Ra₂LuSbO₆ (Fm-3m) by an optimally tuned hybrid (PBE-based) => short-range HFX fraction αSR (tuned) 24.8 %, ⟨r²⟩ − ⟨r⟩² of the Wannier function used for tuning 1.46 Å²
NaAgRe2O8 (I-4) by an optimally tuned hybrid (PBE-based) => short-range HFX fraction αSR (tuned) 41.3 %, ⟨r²⟩ − ⟨r⟩² of the Wannier function used for tuning 0.77 Å²
Cd₃O₂S (Cmc2₁) by an optimally tuned hybrid (PBE-based) => short-range HFX fraction αSR (tuned) 30.0 %, ⟨r²⟩ − ⟨r⟩² of the Wannier function used for tuning 2.74 Å²
Ba₂ZnO₂I₂ (C2/m) by an optimally tuned hybrid (PBE-based) => short-range HFX fraction αSR (tuned) 43.6 %, ⟨r²⟩ − ⟨r⟩² of the Wannier function used for tuning 2.69 Å²
double perovskite Ba₂MgMoO₆ by an optimally tuned hybrid (PBE-based) => short-range HFX fraction αSR (tuned) 19.5 %, ⟨r²⟩ − ⟨r⟩² of the Wannier function used for tuning 1.55 Å²
AgBiS₂ (Fd-3m) by an optimally tuned hybrid (PBE-based) => short-range HFX fraction αSR (tuned) 19.1 %, ⟨r²⟩ − ⟨r⟩² of the Wannier function used for tuning 3.59 Å²
MgWO4 (C2/m) by an optimally tuned hybrid (PBE-based) => short-range HFX fraction αSR (tuned) 25.8 %, ⟨r²⟩ − ⟨r⟩² of the Wannier function used for tuning 1.06 Å²
PbLaAlS₄ (P2₁) by an optimally tuned hybrid (PBE-based) => short-range HFX fraction αSR (tuned) 29.4 %, ⟨r²⟩ − ⟨r⟩² of the Wannier function used for tuning 2.24 Å²
PbCuScS3 (Cmcm) by an optimally tuned hybrid (PBE-based) => short-range HFX fraction αSR (tuned) 24.3 %, ⟨r²⟩ − ⟨r⟩² of the Wannier function used for tuning 3.09 Å²
ZnSc2S4 (Fd-3m) by an optimally tuned hybrid (PBE-based) => short-range HFX fraction αSR (tuned) 30.7 %, ⟨r²⟩ − ⟨r⟩² of the Wannier function used for tuning 2.19 Å²
Ag2ZrBr6 (P-31m) by an optimally tuned hybrid (PBE-based) => short-range HFX fraction αSR (tuned) 41.7 %, ⟨r²⟩ − ⟨r⟩² of the Wannier function used for tuning 1.82 Å²
CuSiPS (Pca2₁) by an optimally tuned hybrid (PBE-based) => short-range HFX fraction αSR (tuned) 21.8 %, ⟨r²⟩ − ⟨r⟩² of the Wannier function used for tuning 6.29 Å²
demicheleite-(I) (BiSI) by an optimally tuned hybrid (PBE-based) => short-range HFX fraction αSR (tuned) 33.7 %, ⟨r²⟩ − ⟨r⟩² of the Wannier function used for tuning 2.97 Å²
Tl₂SrO₂ (P-3m1) by an optimally tuned hybrid (PBE-based) => short-range HFX fraction αSR (tuned) 16.8 %, ⟨r²⟩ − ⟨r⟩² of the Wannier function used for tuning 3.37 Å²
Cs₂MoSe₄ (Pnma) by an optimally tuned hybrid (PBE-based) => short-range HFX fraction αSR (tuned) 26.0 %, ⟨r²⟩ − ⟨r⟩² of the Wannier function used for tuning 2.98 Å²
AsOBr (C2) by an optimally tuned hybrid (PBE-based) => short-range HFX fraction αSR (tuned) 41.4 %, ⟨r²⟩ − ⟨r⟩² of the Wannier function used for tuning 1.70 Å²